First-principles data

Calculations on orthorhombic AlSiP (Pnma) with LAK yield a density ρ of 2.28 g/cm³ and a ΔE vs. competing phases of 122 meV atom⁻¹.

With r2SCAN, we obtain for orthorhombic Pt5Sc2NpLu2 (Cmcm) a density ρ of 13.50 g/cm³, a ΔE vs. competing phases of 40 meV atom⁻¹, a cohesive energy E_c of 6.20 eV per atom and an electronic density of states at the Fermi level N(E_F) of 0.65 per eV per atom.